Formula; Symmetry; Method; Remark; Density of states within about 0.2 eV of the Fermi level [states/eV per atom]; Spin polarisation near the Fermi level [%]
FeCo2Si; Fm-3m; PBEsol; doubtful; 0.935; -59.97